First-principles data

According to SevenNet-0 (machine-learned potential), TaNb2O6 (space group P42/mnm) (remark: without LO-TO splitting) has a highest phonon wavenumber at q = 0 (without LO–TO splitting) of 702 cm^-1.
At the DFT (PBEsol) level, gallium substituting for niobium in monoclinic indium niobate (space group #13) (1 in 4) shows a total magnetization of the cell of 2 μB and a largest on-site spin moment of 0.472 μB.
At the r²SCAN+rVV10 level, Al substituting for V in MgV2P2O10 (space group C2/m) (1 in 6) shows a theoretical largest energy gap near the Fermi level of 1.174 eV and a theoretical energy separation between the highest filled and lowest empty states of 0.308 eV.
According to hybrid DFT (HSE06), a neutral germanium self-interstitial in monoclinic ordered Ge3.5Si1.5C2 (space group #8) (42-atom cell, from the pure elements) (remark: doubtful: it includes the strain energy of another functional's geometry) has a formation energy E_f of 2.18 eV.
According to DFT (r2SCAN), a (100) slab of orthorhombic ordered La2S0.5Se2.5 (space group #71) (8.6 Å film) has a theoretical E_g (direct) of 1.885 eV.
At the PET-OMat-S (machine-learned potential) level, a neutral vacant germanium site in rhombohedral ordered Ba2Si0.5Ge0.5 (space group #166) (24-atom cell, from the pure elements) shows a formation energy E_f of 1.78 eV.
At the DFT (LDA) level, monoclinic Cd4HgSeTe4 (space group #8) (remark: doubtful: it includes the strain energy of another functional's geometry) shows an E_f of -0.32 eV atom⁻¹.
At the DFT (PBEsol) level, cubic Hf3VN4 (space group #221) (remark: not the ground state) shows a net magnetic moment μ of 0.24 μB/atom.
At the hybrid DFT (HSE06) level, nitrogen substituting for arsenic in orthorhombic Al4PAs2Sb (space group #38) (1 in 12) (remark: doubtful: it includes the strain energy of another functional's geometry) shows a substitution energy of 0.39 eV.
At the HSEsol level, a neutral Al vacancy (next to 6 Al, 2 Ru and 4 W) in W2RuCuAl4 (space group Pmm2) (32-atom cell) shows a mean density of states in a window of roughly ±0.4 eV centred on E_F of 0.328 states/eV per atom.
At the DFT (r2SCAN) level, a neutral Ga-on-Sb antisite in Y8GaSb3Te4 (space group R-3m) (32-atom cell) shows an average displacement of first-nearest-neighbor atoms away from the defect site of -0.133 Å and a maximum change in position of a host atom of 0.154 Å.
According to HSEsol, a (100) slab of orthorhombic RbAg2Cl3 (space group #71) (8.5 Å film) has a theoretical band gap of 3.12 eV.
According to DFT (r2SCAN), monoclinic Cu2ZnIn2Se5 (space group #8) has a lattice parameter along the a axis of 21.27 Å, a cell parameter along the b axis of 4.104 Å, a c of 5.762 Å, a D_calc of 5.602 g cm⁻³, an avg. NN distance r_NN of 2.454 Å and a lattice parameter β (conventional cell) of 105.7 °.
According to BEEF-vdW, orthorhombic HfGa3 (space group #69) has an optical reflectivity at a wavelength of 589 nm of 63.48 %, a RI at 589 nm of 5.260, an optical extinction coefficient at a wavelength of 589 nm of 4.292, a RI at 193 nm of 0.856 and an optical extinction coefficient at a wavelength of 193 nm of 2.723.
At the hybrid DFT (HSE06) level, tetragonal HoCuAs2 (space group #129) shows a theoretical band gap of 0.00 eV.
At the WC level, monoclinic AlVO3 (space group #12) shows a net magnetic moment μ of 0.40 μB/atom.
At the HSE12 level, a (001) surface slab of CuSn2 (about 12 Å thick) shows a theoretical band gap of 0.00 eV.
According to DFT (r2SCAN), the (110) surface of HfTiNbSn (space group P4mm) (12.3 Å film) has a mean density of states in a window of roughly ±0.2 eV centred on E_F of 0.921 states/eV per atom.
At the DFT (PBEsol) level, orthorhombic HfZr5AlAs2 (space group #38) shows an E_f of -0.74 eV atom⁻¹.
According to hybrid DFT (HSE06), a neutral vacant carbon site (next to 6 Hf) in cubic ordered Hf0.75Zr0.25C (space group #221) (64-atom cell, from the pure elements) (remark: doubtful: it includes the strain energy of another functional's geometry) has a formation energy E_f of 1.25 eV.
At the PET-OMat-S (machine-learned potential) level, tetragonal Sc4FeCo3 (space group #139) shows an E_f of -0.27 eV atom⁻¹.
At the DFT (PBEsol) level, a neutral Pt-on-Co antisite in FeCo2PtNi4 (space group P4mm) (32-atom cell) shows a mean density of states in a window of roughly ±0.4 eV centred on E_F of 1.087 states/eV per atom, a spin polarization around the Fermi energy of -45.40 %, a total magnetization of the cell of 34.37 μB and a largest on-site spin moment of 2.745 μB.
At the DFT (r2SCAN) level, zinc substituting for palladium in orthorhombic TiPdSi (space group #62) (12.5% Zn) shows a lattice parameter along the a axis of 6.319 Å, a cell parameter along the b axis of 3.776 Å, a c of 7.384 Å, a ⟨d⟩ from the doped site to its 12 NNs of 2.742 Å and a ΔV/V (per-atom volumes) of -0.102 %.
At the hybrid DFT (HSE06) level, a (100) slab of tetragonal ordered In0.2Ga0.8P (space group #119) (3.9 Å film) shows a theoretical E_g (direct) of 2.522 eV.
According to DFT (r2SCAN), tetragonal Ba2Ni3PdP8 (space group #115) (remark: doubtful: the cell and its end members may not have kept one structure) has an energy of mixing ΔE_mix (reference states: BaPd2P4 and BaNi2P4, both in space group I4/mmm) of 7.397 meV/atom.
According to DFT (PBEsol), a (110) slab of tetragonal Pt3Ni5 (space group #123) (5.6 Å film) has a net magnetic moment μ of 0.60 μB/atom.
According to r²SCAN+rVV10, cobalt substituting for palladium in rhombohedral Y4Pd2Ag (space group #166) (1 in 8) has a mean density of states in a window of roughly ±0.4 eV centred on E_F of 0.758 states/eV per atom.
According to rMS-RPBEl, rhenium substituting for zirconium in polar orthorhombic zirconia (1 in 8) (remark: doubtful: it includes the strain energy of another functional's geometry) has a substitution energy of 8.24 eV.
According to DFT (PBEsol), trigonal ordered InP0.75As0.25 (space group #156) has an atomic volume of 26.0 Å³ per atom.
According to DFT (PBEsol), a (001) slab of orthorhombic BaSr2Pd (space group #63) (15.5 Å film) has a γ_surf of 0.39 J m⁻².
According to PBEsol+DMFT, a neutral vacant tantalum site (next to 12 Co, 2 Nb and 2 Ta) in orthorhombic TiTa2NbCo8 (space group #25) (24-atom cell) has a maximum dynamically screened moment of a d shell in the paramagnetic state of 0.338 μB and a largest instantaneous d-shell magnetic moment of 1.767 μB.
At the DFT (r2SCAN) level, a (010) slab of triclinic InSb2Se (space group #2) (7.0 Å film) shows an IP of 4.85 eV.